Simulation summary

1. Si_C defect near the SiO2/4H-SiC interface, polar-face model 3, z = 5.8 Å on the 4H-SiC side of interface 2 (C-face (000-1) 4H-SiC against SiO2), bonded to 4 Si atoms: hybrid DFT (HSE06) (remark: one site in one model; one charge is only metastable; this method missed its lab check) transition level above valence band of 4H-SiC (+2/+1) -0.24 eV, transition level below conduction band of 4H-SiC (+2/+1) 3.38 eV, transition level above valence band of amorphous SiO2 (+2/+1) 2.48 eV, transition level below conduction band of amorphous SiO2 (+2/+1) 4.99 eV